DFT results

r2SCAN predicts that tetragonal tungsten disilicide (WSi<sub>2</sub>) (No. 139) (C11b-type, [101] tensile loading, transverse and shear stresses relaxed) (remark: not checked against measurements; approximate; only a few wavevectors were tested) has an ideal strength (true stress, limited by phonon instability) of 37.0 GPa and a relative elongation ΔL/L<sub>0</sub> at the first loss of stability of 11.3 %.

r2SCAN gives rhombohedral alumina (Al<sub>2</sub>O<sub>3</sub>) (No. 167) (corundum phase, under isotropic tensile stress) (remark: not checked against measurements; approximate; only a few wavevectors were tested) a critical true stress σ<sub>c</sub> (elastic instability occurs first) of 40.0 GPa and a mean linear engineering strain at the first instability of 9.2 %.